Calculated properties

compound & space group & case & method & remark & result \\
\hline
AsBe$_{2}$Cs$_{3}$S$_{2}$ & C2/m & - & HSEsol & - & calculated E$_{g}$ (direct) 2.10 eV; calculated band gap with SOC 2.07 eV; calculated density 4.01 g/cm^3; E$_{compound}$ − E$_{competing}$ phases 61 meV atom⁻¹ \\
Ca2Sc8Pt9 & P4/mmm & - & r²SCAN & - & calculated density 9.97 g/cm^3; E$_{compound}$ − E$_{competing}$ phases 33 meV atom⁻¹; cohesive energy of the solid 5.81 eV per atom; total DOS at the Fermi energy 0.54 per eV per atom \\
AuAlS2 & P63/mmc & - & r²SCAN & - & average volume per atom 19.4 Å³ per atom \\
GeIn$_{3}$O$_{6}$ (010) & Cmc2$_{1}$ & - & r²SCAN & - & surface formation energy 0.48 J m-2 \\
FeLu$_{6}$O$_{24}$V$_{5}$ & I$\bar{4}$m2 & - & r2SCAN+U & - & G 56 GPa; Young's modulus 150 GPa \\
tetradymite-type Sb2Te2Se & R-3m & Zn on Sb's site & the study of a defect (r2SCAN+rVV10, against HSE06's band edges) & - & defect formation energy (DFE) with E$_{F}$ at the center of the band gap, under defect-favoring growth conditions 0.52 eV \\
Ca$_{4}$N$_{4}$OU & I4/m & - & r²SCAN & - & G 74 GPa; Young's modulus 182 GPa \\
HfO$_{4}$S$_{5}$Y$_{2}$Zn$_{4}$ & P$\bar{4}$m2 & - & HISS & - & calculated E$_{g}$ (HISS) 4.29 eV; offset of the lowest direct gap above the band gap calculated with HISS 0.00 eV \\
Se$_{4}$Y$_{2}$Zn (100) & Fd$\bar{3}$m & - & r2SCAN+rVV10 & may be polar & surface formation energy 0.76 J m-2 \\
Cu$_{31}$Ge$_{4}$Ni (001) & Pm & - & RPBE & relaxed again to a volume 8% larger than its try's & H adsorption energy (RPBE) -0.24 eV; DFT-RPBE OH adsorption energy -0.18 eV; difference in adsorption energy (H minus OH) calculated with the RPBE functional -0.06 eV \\
AlPt$_{2}$Zn & I4/mmm & - & r2SCAN+rVV10 & - & average volume per atom 14.1 Å³ per atom \\
CrMg$_{2}$N$_{4}$V (111) & P2/m & - & r²SCAN & - & E$_{vac}$ − E$_{VBM}$ 3.81 eV \\
Ag$_{6}$Au$_{5}$B$_{4}$Pt$_{19}$ & Pm & - & r²SCAN & - & E$_{compound}$ − E$_{competing}$ phases 41 meV atom⁻¹; total DOS at the Fermi energy 0.35 per eV per atom \\
AlBr$_{8}$Pa & Pm & - & HSE06 & - & calculated E$_{g}$ (direct) 3.21 eV \\
SbSn$_{2}$Zn & I$\bar{4}$2d & - & r2SCAN+rVV10 & - & G 5 GPa; Young's modulus 16 GPa \\
AsInO$_{6}$Sr$_{2}$ & P2$_{1}$/c & - & r²SCAN & - & magnetic moment per atom 0.00 μB per atom \\
Ag$_{2}$Pt (001) & C2/m & - & r2SCAN+rVV10 & - & workfunction 5.00 eV \\
BiNbO$_{6}$Rb$_{2}$ & P4mm & - & HSE06 & - & calculated E$_{g}$ (direct) 1.56 eV; calculated band gap with SOC 0.83 eV \\
ordered KMo$_{3}$Se$_{1.5}$S$_{1.5}$ & P$\bar{6}$ & - & r2SCAN+rVV10, with faces that a learned potential relaxed and DFT didn't & - & E$_{form}$ of a 5 nm particle from MLFF-relaxed slabs not re-relaxed in DFT -0.794 eV per atom \\
Ge3N4 & I-43d & - & r2SCAN, with faces that a learned potential relaxed and DFT didn't & - & E$_{form}$ of a 5 nm particle from MLFF-relaxed slabs not re-relaxed in DFT 0.100 eV per atom \\
Mo$_{35}$N$_{19}$Ta & Cm & - & HSE06 & - & calculated band gap 0.00 eV \\
LaN$_{3}$Zr$_{2}$ & P6$_{3}$/mmc & - & r²SCAN & - & G 134 GPa; Young's modulus 332 GPa \\
InPt$_{3}$Sn$_{5}$ (010) & Imm2 & - & r2SCAN+rVV10 & - & surface formation energy 0.92 J m-2 \\
AuInTe$_{2}$ & I$\bar{4}$2d & - & r2SCAN+rVV10 & - & E$_{form}$ -0.24 eV per atom \\